With DFT-r2SCAN, we obtain for GaAl<sub>4</sub>N<sub>5</sub> (I4/m) (+1.5% [001] uniaxial strain) a lattice parameter a of 6.419 Å, a cell length c of 4.134 Å, a volumetric mass density of 4.829 g/cm3, a mean nearest-neighbor separation of 2.007 Å, a shortest N–neighbor distance in the first coordination shell of 1.996 Å and a largest N–ligand distance in the first coordination shell of 2.072 Å. With r2SCAN+D3(BJ)-ATM, we obtain for trilithium tantalate (C2/m) a formation energy per atom of -2.69 eV/atom. Calculations on CuAgHgSiSeTe<sub>3</sub> (P1) with DFT (LDA) (remark: doubtful: it includes the strain energy of another functional's geometry) yield a formation energy per atom of -0.10 eV/atom. With PET-MAD-S 1.6 (machine-learned potential), we obtain for Mg<sub>5</sub>S<sub>3</sub>Te<sub>2</sub> (Imm2) a bulk modulus B of 47 GPa. Calculations on NiAu<sub>2</sub>Ag (Cm) with MACE-MPA-0 (machine-learned potential) yield a formation energy per atom of 0.11 eV/atom. Calculations on BiSeO (I4/mmm) (uniaxial ε_[001] = +2%, ε<sub>⊥</sub> = 0) with PBEsol+D3 yield a computed minimum direct energy gap of 0.477 eV. Calculations on Ba<sub>2</sub>SeTe (P4/mmm) with LAK yield a formation energy per atom of -2.12 eV/atom. Calculations on Rb<sub>4</sub>AlGa<sub>3</sub>Si<sub>2</sub>Ge<sub>2</sub> (Imm2) (+2.4% [001] uniaxial strain) with DFT-PBEsol yield an average volume per atom of 29.7 A^3/atom. With DFT-r2SCAN, we obtain for W<sub>2</sub>Nb (Cmmm) (in the W<sub>2</sub>Re lattice) a lowest q = 0 optical phonon frequency ν<sub>opt</sub> (minus sign if imaginary) of 131.9 cm^-1. Calculations on MgH<sub>2</sub>CdO<sub>2</sub>Cl<sub>2</sub> (P3m1) with revM06 yield a computed VBM–CBM gap of 6.25 eV. With DFT-r2SCAN, we obtain for Cu<sub>10</sub>InSn (C2/m) (-1.6% (010) biaxial strain) a D(E) averaged from about 0.4 eV below to about 0.4 eV above E<sub>F</sub> of 0.266 states/eV per atom, a strain energy E<sub>s</sub> of 3.977 meV per atom and an average in-plane normal stress (+ tensile, − compressive) of -2.750 GPa. With DFT-HSE06, we obtain for WCdAl<sub>2</sub> (I4/mmm) a computed VBM–CBM gap of 0.00 eV. With HSE12s, we obtain for Ti<sub>2</sub>Ni (I4/mcm) a D(E) averaged from about 0.2 eV below to about 0.2 eV above E<sub>F</sub> of 0.759 states/eV per atom. Calculations on Cd<sub>2</sub>HgSeTeS (C2) with rVV10 (remark: doubtful: it includes the strain energy of another functional's geometry) yield a mixing enthalpy with respect to Imm2 Cd<sub>2</sub>HgSeTe<sub>2</sub> and Imm2 Cd<sub>2</sub>HgSeS<sub>2</sub> of 6.067 meV per atom. With DFT-r2SCAN, we obtain for MgZrIrAl (F-43m) a reciprocal of the direction-averaged inverse hole effective mass of 0.602 mₑ. Calculations on Sc<sub>2</sub>CuIn (P4/mmm) with PET-MAD-S 1.6 (machine-learned potential) yield an average volume per atom of 19.5 A^3/atom.